| Compound | Case | Theory | Remark | Frozen-atom removal energy (to take neutral HfF far away with every atom frozen) [eV] |
|---|---|---|---|---|
| rearranged form of bare monoclinic HfO2(001), then modified (O replaced by 2 F: 11.4 per nm²) | recoil ejection of HfF from the surface, kick along the outward normal to the group HfF as a whole with ligands that it shared with its neighbours, which has 2 Hf-O, 4 Hf-F and 1 F-Hf bonds to the surface and whose Hf lies 1.22 Å below the highest atom, 1.06 nm² cell at 0 K | PBEsol on r2SCAN geometries | not checked against measurements | 21.77 |